Compound & Symmetry & Case & experiment & Functional & Remark & Result \\
\hline
Sc$_2$ZrAl$_6$ & P6/mmm & neutral V$_{\mathrm{Zr}}$ defect, 54-atom cell, from the pure elements & - & HSE06 & doubtful: it includes the strain energy of another functional's geometry & energy of formation 2.5 eV \\
Ba$_3$SrPt$_3$ (11$\bar{2}$0) surface & R$\bar{3}$ & 9.3 Å film & - & r²SCAN+SOC & - & E$_{surf}$ 0.6 J m-2 \\
Sb$_2$Se$_3$ & P2$_1$/c & isolated sheet, 1 layer & Sb2Se3 (Pnma): electron affinity = 4.15 eV & r²SCAN+D3(BJ) & - & E$_{vac}$ − E$_{CBM}$ 3.7 eV \\
β-Li$_3$TaO$_4$ & - & P$_{\mathrm{O}}$ defect (site 4 of 4), 1 in 16 & - & PBEsol & - & substitutional energy 7.5 eV \\
Co$_3$Ga$_2$Ge$_2$ & Immm & - & - & N12 & - & density of states within about 0.4 eV of the Fermi energy 0.581 states/eV per atom \\
LaZrPd2 & - & (110) film, about 7 Å thick (on the ordered crystal's own axes), with Lu for the outermost La & - & r2SCAN & - & work function 3.6 eV \\
Hf$_3$Ta$_2$S$_3$Se$_7$ & P3m1 & - & - & LDA & - & density of states within about 0.4 eV of the Fermi energy 0.348 states/eV per atom \\
NiCu$_2$Al$_2$ & R$\bar{3}$m & - & - & r2SCAN & - & density of states within about 0.4 eV of the Fermi energy 0.548 states/eV per atom \\
CaCuAl (100) surface & I4/mmm & 4.3 Å film & - & MS0 & - & density of states within about 0.2 eV of the Fermi energy 0.753 states/eV per atom \\
MnCo$_4$Ge$_6$ & I$\bar{4}$2m & - & - & r2SCAN & - & calculated band gap 0.0 eV \\
InAl$_3$P$_2$As$_2$ & Amm2 & neutral V$_{\mathrm{Al}}$ defect (site 1 of 2), 32-atom cell & - & MVS & - & total magnetic moment per cell 1 Bohr magnetons; largest single-site spin moment (m$_{max}$) 0.171 Bohr magnetons \\
Cu2Mn2Ga2Se5S & P1 & - & - & PET-OMat-S (machine-learned potential) & not the ground state & ΔH$_f$ -0.5 eV/atom \\
NpOS (100) surface & P4/nmm & 7.5 Å film & - & PBEsol & doubtful & density of states within about 0.2 eV of the Fermi energy 1.877 states/eV per atom; near-E$_F$ spin polarization 100 % \\
Mn$_3$Sb$_2$ (10$\bar{1}$1) surface & R$\bar{3}$m & 13.4 Å film & - & r2SCAN & - & density of states within about 0.2 eV of the Fermi energy 0.520 states/eV per atom; near-E$_F$ spin polarization -22.06 %; largest single-site spin moment (m$_{max}$) 4.189 Bohr magnetons \\
MgSbSe$_2$I & C2/m & - & - & HISS+SOC & - & calculated smallest direct gap 2.048 eV \\
stannite Cu$_2$ZnSnSe$_4$ & - & Rh$_{\mathrm{Cu}}$ defect, 25% Rh & - & r2SCAN & - & total magnetic moment per cell 2.083 Bohr magnetons; largest single-site spin moment (m$_{max}$) 1.266 Bohr magnetons \\
Fe$_3$Co$_2$NiGe$_3$ & Amm2 & - & - & HSE12 & - & density of states within about 0.4 eV of the Fermi energy 0.219 states/eV per atom; near-E$_F$ spin polarization -18.78 %; largest single-site spin moment (m$_{max}$) 3.126 Bohr magnetons \\
Sr$_2$Pd$_4$As$_3$ & C2 & neutral V$_{\mathrm{As}}$ defect (4-fold site), 36-atom cell, from the pure elements & - & HSE06 & doubtful: it includes the strain energy of another functional's geometry & energy of formation 2.7 eV \\
Pt$_2$AuSn$_4$ & - & (0001) surface slab, about 9 Å thick (on the ordered crystal's own axes), with Si for the outermost Sn & - & HSE06 & - & work function 4.8 eV \\
LaTaO$_4$ (001) surface & I4$_1$/a & 11.5 Å film & - & r2SCAN & - & E$_{vac}$ − E$_{CBM}$ 2.4 eV \\
Pd$_8$CuIn$_2$ & - & (100) surface slab, about 13 Å thick (on the ordered crystal's own axes), with Ga for the outermost In & - & SG4 & - & work function 4.6 eV \\
BaAgO2 & P4/mmm & - & - & r2SCAN & - & cell length a 4.275 Å; cell parameter along the c axis 3.663 Å \\
rocksalt NpTe (110) surface & - & 10.8 Å film & - & LDA & doubtful & density of states within about 0.2 eV of the Fermi energy 4.883 states/eV per atom \\
CaPb$_2$O$_2$Cl$_2$ & C2/m & - & - & r²SCAN+rVV10 & - & ΔH$_f$ -2.0 eV/atom \\
PtNi$_5$Al$_6$ (010) surface & Cmmm & 6.2 Å film & - & PBEsol & - & density of states within about 0.2 eV of the Fermi energy 0.448 states/eV per atom \\
Ir$_3$Pt & I4/mmm & neutral C$_{\mathrm{i}}$ defect, 32-atom cell, Pt-rich & - & HSE06 & doubtful: it includes the strain energy of another functional's geometry & energy of formation 1.9 eV \\
Zr$_5$C$_4$N (010) surface & Immm & 7.0 Å film & - & PBEsol & - & work function 3.5 eV \\
In2Al4N5As & P3m1 & Er substituting for In (site 2 of 2), 1 in 8 & - & HSE06 & doubtful & total magnetic moment per cell 3 Bohr magnetons \\
Sr$_5$PbTe$_6$ & P$\bar{3}$1m & - & - & r2SCAN & - & bulk elastic modulus 36 GPa \\
MnPd$_8$ (110) surface & I4/mmm & 11.6 Å film & - & HSE06 & - & magnetization M 0.8 μB/atom \\
rhombohedral BaBiO3 & R-3 & Na substituting for Ba, 1 in 6 & - & PBEsol & - & density of states within about 0.4 eV of the Fermi energy 0.121 states/eV per atom \\
Fe$_6$Pt$_5$Ni & Immm & - & - & PBEsol & - & cell length a 3.744 Å; unit-cell parameter b 7.418 Å; cell parameter along the c axis 11.24 Å \\